Calculated properties

Task: estimate the G0W0@ωB97X-D3(BJ)//ωB97X-D3(BJ) result for gaseous FeOBr (name: bromooxoiron) (remark: not checked against measurements).
Answer: binding energy of occupied level 1 counted down from the HOMO, degenerate levels counted once 10.7 eV, binding energy of occupied level 2 counted down from the HOMO, degenerate levels counted once 10.8 eV, binding energy of occupied level 3 counted down from the HOMO, degenerate levels counted once 11.6 eV, binding energy of occupied level 4 counted down from the HOMO, degenerate levels counted once 11.7 eV, binding energy of occupied level 5 counted down from the HOMO, degenerate levels counted once 12.0 eV and binding energy of occupied level 6 counted down from the HOMO, degenerate levels counted once 12.1 eV

Q: What does G0W0@ωB97X-D3(BJ)//ωB97X-D3(BJ) give for gaseous SiMe3(tBu) (name: (tert-butyl)trimethylsilane)?
A: The binding energy of occupied level 1 counted down from the HOMO, degenerate levels counted once is 9.6 eV, the binding energy of occupied level 2 counted down from the HOMO, degenerate levels counted once is 10.7 eV, the binding energy of occupied level 3 counted down from the HOMO, degenerate levels counted once is 11.8 eV, the binding energy of occupied level 4 counted down from the HOMO, degenerate levels counted once is 12.9 eV, the binding energy of occupied level 5 counted down from the HOMO, degenerate levels counted once is 13.4 eV and the binding energy of occupied level 6 counted down from the HOMO, degenerate levels counted once is 13.8 eV.